Q: What does the study of doping limits (r²SCAN+rVV10, against HSE06's band edges) give for Cu<sub>2</sub>ZnSiTe<sub>2</sub>Se<sub>2</sub> [C2, No. 5]?
A: The lowest Fermi level attainable by p-type doping, referenced to the VBM is -0.13 eV and the n-type dopability limit below the conduction-band minimum (CBM) is 1.03 eV.

Task: estimate the r²SCAN result for a dilute Se solute in Nb2V2C3 [C2/m].
Answer: enthalpy of dissolution per Se atom 2.37 eV, heat of solution of selenium at its solubility limit 4.16 eV and Se solute misfit volume ΔV 9.6 Å³

Task: estimate the r²SCAN+U result for rhodochrosite (MnCO3) [R-3c].
Answer: ΔH<sub>f</sub> -1.9 eV atom⁻¹
As measured, it has a formation enthalpy of -889.3 kJ/mol (rhodochrosite, 298 K).

Task: estimate the DD-r²SCANH with spin-orbit coupling result for Hf(CN<sub>2</sub>)<sub>2</sub> [Pbcn, No. 60].
Answer: calculated E<sub>gap</sub> 4.8 eV

Task: estimate the r²SCAN+U result for the gadolinium nickel oxide GdNiO<sub>2</sub> [C2/m, No. 12].
Answer: calculated density 6.41 g/cm^3 and E<sub>compound</sub> − E<sub>competing</sub> phases 297 meV atom⁻¹

Q: What does QSGW with the vertex give for Mg<sub>2</sub>InSbN<sub>4</sub> [Pmn2<sub>1</sub>, No. 31]?
A: The bandgap E<sub>g</sub> (QSGW + vertex) is 2.88 eV and the lowest direct QP bandgap (QSGW incl. vertex correction) is 2.88 eV.

Q: What does RPBE give for the (10-11) surface of TaN [P-62m]?
A: The RPBE E<sub>ad</sub>(CO) is -1.447 eV.

Q: What does r²SCAN give for RbKSiS<sub>3</sub> [C2/m, No. 12]?
A: The hole polaron level depth (ε<sub>pol</sub> − E<sub>VBM</sub>) is 1.37 eV and the E<sub>ST</sub> (hole) is 0.459 eV.

Task: estimate the HSE06 result for ordered Mg<sub>0.2</sub>Cd<sub>0.8</sub>O [I4/m, No. 87].
Answer: calculated E<sub>gap</sub> 1.3 eV

Q: What does r²SCAN give for the hafnium tin oxide HfSnO<sub>4</sub> [P2/c, No. 13]?
A: The Wulff-shape surface energy Σγ_hkl A<sub>hkl</sub>/ΣA_hkl is 1.477 J/m2, the area fraction of the dominant facet family in the Wulff shape is 29 %, the particle flatness (Wulff model) is 1.05, the Wulff shape elongation is 1.09, the Wulff shape sphericity Ψ is 0.93 and the 5 nm particle formation energy is -2.662 eV atom⁻¹.

Q: What does r²SCAN+rVV10 give for a (110)-oriented surface of SO<sub>2</sub> [Aea2, No. 41]?
A: The surface energy per unit area is 0.2 J/m2.

Task: estimate the r²SCAN result for BaNi<sub>2</sub>(AsO<sub>4</sub>)<sub>2</sub> [R-3, No. 148].
Answer: ΔH<sub>f</sub> -1.8 eV atom⁻¹

Q: What does r²SCAN give for SmPt₃Zn₂ [P6/mmm, #191]?
A: The calculated density is 13.71 g/cm^3, the E<sub>compound</sub> − E<sub>competing</sub> phases is 14 meV atom⁻¹ and the density of states at the Fermi level is 0.42 per eV per atom.

Q: What does r²SCAN+rVV10 give for the strontium gallium phosphide Sr<sub>3</sub>GaP<sub>3</sub> [Cmce, No. 64]?
A: The ΔH<sub>f</sub> is -1.2 eV atom⁻¹.

Task: estimate the r²SCAN result for NdRuAsO [P4/nmm].
Answer: relative area of the {001} form in the equilibrium morphology 5.4 %

Q: What does r²SCAN give for the iron cobalt silicide Fe<sub>8</sub>Co<sub>2</sub>Si [C2/m, No. 12]?
A: The ΔH<sub>f</sub> is -0.1 eV atom⁻¹.

Q: What does r²SCAN+rVV10 give for the scandium telluride Sc<sub>5</sub>Te<sub>3</sub> [P6<sub>3</sub>/mcm, No. 193]?
A: The B<sub>0</sub> is 77 GPa.

Q: What does r²SCAN give for scheelite-type SmAsO<sub>4</sub>?
A: The average volume per atom is 12 A^3/atom.

Task: estimate the r²SCAN, of the electrons alone, at long wavelengths result for Ga2Si2O7 [P21/c].
Answer: refr. index 1.742 and double refraction 0.033

Q: What does r²SCAN give for a (121)-oriented surface of platinum sulfide PtS [P4<sub>2</sub>/m, No. 84]?
A: The valence band maximum below the vacuum level is 5.6 eV.

Task: estimate the HSE06 result for the gallium tungsten selenide Ga<sub>11</sub>WSe<sub>30</sub> [P1, No. 1].
Answer: calculated E<sub>gap</sub> 1.2 eV

Task: estimate the r²SCAN result for the palladium gallium arsenide PdGa<sub>26</sub>As<sub>27</sub> [F-43m, No. 216].
Answer: calculated E<sub>gap</sub> 0.0 eV

Q: What does HSE06 give for Cu<sub>2</sub>BeGeS<sub>4</sub> [I-4, No. 82] (elements: metals)?
A: The lowest antisite pair formation energy is 0.67 eV.

Task: estimate the r²SCAN result for a (100)-oriented surface of scandium titanium silicide Sc<sub>2</sub>Ti<sub>3</sub>Si<sub>4</sub> [P2<sub>1</sub>/c, No. 14].
Answer: H adsorption energy (r2SCAN) -0.72 eV

Task: estimate the r²SCAN result for bromine in an interstitial position in strontium rhodium boride SrRh<sub>2</sub>B<sub>2</sub> [Fddd, No. 70].
Answer: E<sub>b</sub> of one added Br atom -3.66 eV, change in cell volume induced by one extra bromine atom 21.3 Å³ and net spin moment change of the simulation cell after inserting one bromine atom 0.00 μB

Task: estimate the r²SCAN result for intermetallic Ni<sub>12</sub>Pt<sub>3</sub>Al [P4/mmm, No. 123].
Answer: calculated density 11.72 g/cm^3, E<sub>compound</sub> − E<sub>competing</sub> phases 39 meV atom⁻¹, E<sub>coh</sub> 4.94 eV atom⁻¹ and density of states at the Fermi level 1.12 per eV per atom

Q: What does r²SCAN+rVV10 give for a (11-1)-oriented surface of CsEuAsSe<sub>3</sub> [P2<sub>1</sub>/c, No. 14]?
A: The surface energy per unit area is 0.4 J/m2.

Task: estimate the r²SCAN result for a (111)-oriented surface of silver vanadium oxide AgV<sub>2</sub>O<sub>6</sub> [P-1, No. 2].
Answer: WF 7.1 eV

Q: What does HSE06 give for the silver zinc gallium telluride AgZnGaTe<sub>3</sub> [Cm, No. 8]?
A: The calculated direct gap E<sub>g</sub>^dir is 0.93 eV and the calculated band gap in the presence of spin-orbit coupling is 0.78 eV.

Task: estimate the HSE06 result for the hafnium zirconium nitride HfZr<sub>2</sub>N<sub>4</sub> [Pnma, No. 62].
Answer: average volume per atom 12 A^3/atom

Task: estimate the r²SCAN, of the electrons alone, at long wavelengths result for Y<sub>15</sub>GaGe<sub>16</sub>O<sub>56</sub> [Cm, No. 8].
Answer: refr. index 2.015 and double refraction 0.004

Task: estimate the HSE06 result for the thallium silver sulfide TlAgS [Pnma, No. 62].
Answer: hole Fermi surface complexity factor (HSE06) 1.6, HSE06 hole effective mass along the lightest direction 0.52 m_e, HSE06 hole effective mass along the heaviest direction 2.01 m_e, smallest HSE06 direct gap between the top two valence bands near the band edge 0.15 eV, assured p-type complexity factor at the HSE06 level 1.6 and assured hole density-of-states effective mass (HSE06) 1.02 m_e